crystal, symmetry, method, remark, formation energy [eV per atom], observed
Nb2CSb MAX phase, P63/mmc, SevenNet-0 (machine-learned potential), -, -0.45, -
Mg2Si, Fm-3m, RPA@r²SCAN, -, -0.22, formation enthalpy = -63.59 kJ/mol (cubic)
Pb₂GeSe₂Te, #156, DFT (LDA), -, -0.36, -
Ag₂YGaSe₄, #82, DFT (r2SCAN), -, -0.88, -
CaRu₂Sb₂, #139, hybrid DFT (HSE06), -, -0.53, -
Pb₂CdSnSe₄, #160, BLYP, -, -0.53, -
LaPd2Au4, I4/mmm, WC, doubtful: it includes the strain energy of another functional's geometry, -0.51, -
Sr₃MgGe₂, #224, DFT (r2SCAN), -, -0.46, -
V2Pt3Zn, P4/mmm, optB88-vdW, doubtful: it includes the strain energy of another functional's geometry, -0.56, -
ZrTaIr₂, #6, SevenNet-l3i5 (machine-learned potential), -, -0.67, -
Ga4TeSe2S, Pm, MS2, doubtful: it includes the strain energy of another functional's geometry, -0.53, -
AlNbO₄, #216, hybrid DFT (HSE06), -, -2.97, -